Formula & Space group & System & Method & Result & experiment \\
\hline
HfWN$_{2}$ & #123 & - & DFT (r2SCAN) & density 14.93 g/cm³; energy above competing phases 467 meV/atom; cohesive energy 6.81 eV/atom; states at Fermi level 0.49 per eV per atom & - \\
Sc$_{3}$SnB & #221 & - & r2SCAN+rVV10 & density 4.41 g/cm³; energy above competing phases -3 meV/atom; cohesive energy 5.18 eV/atom; states at Fermi level 0.24 per eV per atom & - \\
HfCr2 & Fd-3m & no spin & DFT (r2SCAN) & density 10.69 g/cm³; cohesive energy 4.35 eV/atom; states at Fermi level 0.498 per eV per atom & HfCr2 (C14, P63/mmc): density 10.2 g/cm³ \\
Sc$_{3}$AsTe$_{3}$ & #214 & - & r2SCAN+rVV10 & density 5.30 g/cm³; energy above competing phases 20 meV/atom; cohesive energy 4.77 eV/atom; states at Fermi level 0.07 per eV per atom & - \\
NaReO4 & I41/a & - & DFT (r2SCAN) & density 5.49 g/cm³; energy above competing phases -191 meV/atom; cohesive energy 5.31 eV/atom & density 5.39 g/cm³ \\
CaNi$_{4}$As$_{3}$ & #123 & - & DFT (r2SCAN) & density 6.85 g/cm³; energy above competing phases 48 meV/atom; cohesive energy 4.18 eV/atom; states at Fermi level 0.70 per eV per atom & - \\
BaNdInO4 & P21/c & - & r2SCAN+rVV10 & density 6.92 g/cm³; energy above competing phases -11 meV/atom & - \\
MgRh$_{2}$Ge & #225 & - & DFT (r2SCAN) & density 9.07 g/cm³; energy above competing phases -5 meV/atom; cohesive energy 4.76 eV/atom; states at Fermi level 0.27 per eV per atom & - \\
VTe$_{3}$ & #63 & - & r2SCAN+rVV10 & density 7.14 g/cm³; energy above competing phases 162 meV/atom; cohesive energy 3.36 eV/atom; states at Fermi level 0.38 per eV per atom & - \\
RbSr(CO$_{3}$)F & #187 & - & DFT (r2SCAN) & density 3.60 g/cm³; energy above competing phases -9 meV/atom; cohesive energy 5.40 eV/atom & - \\
CaAgAs & #189 & - & DFT (r2SCAN) & density 5.78 g/cm³; energy above competing phases -44 meV/atom; cohesive energy 3.51 eV/atom; states at Fermi level 0.00 per eV per atom & - \\
Li$_{3}$Co$_{3}$Ti$_{6}$O$_{16}$ & #4 & - & DFT (r2SCAN) & density 4.21 g/cm³; energy above competing phases 25 meV/atom; cohesive energy 6.03 eV/atom & - \\